Calculated properties

DFT (PBEsol) gives the (101̄0) face of NiAl₂ in P3̄m1 (12.0 Å thick layer) an electron work function of 4.0 eV.

DFT (PBE) gives a (100) film of Ni2GeSi (about 9 Å thick, with Ti for the outermost Ge) a near-Fermi-level density of states (DOS, window half-width ≈ 0.2 eV) of 0.510 states/eV per atom.

DFT (LDA) predicts that a 2D slab of PbI₂ in Cmce (4 ML) has a VBM depth below vacuum of 6.4 eV.

rVV10 gives a neutral Zr-on-Mo antisite in ZrMoSe4 in P-6m2 (24-atom cell) a near-Fermi-level density of states (DOS, window half-width ≈ 0.4 eV) of 0.505 states/eV per atom.

DFT (PBE) gives the (11-20) surface of delta-WN in P-6m2 (7.2 Å film) an electron work function of 4.5 eV. Experimentally, WN (phase not stated) has a work function of 5 eV.

r2SCAN+D3(BJ) gives a sheet of HfPt3Se4Te4 in P3m1 (1 layer) (remark: doubtful) a VBM depth below vacuum of 5.6 eV.

DFT (PBE) gives the (110) surface of orthorhombic tridymite (SiO2) in C2221 (4.4 Å film) (remark: doubtful: it includes the strain energy of another functional's geometry) a surface formation energy of 0.5 J m⁻². Measurements on SiO2 (phase not stated) find a mean surface energy of 0.287 J/m² (surface free energy in vacuo).

DFT (PBEsol) gives cubic ZrC a near-Fermi-level density of states (DOS, window half-width ≈ 0.4 eV) of 0.160 states/eV per atom.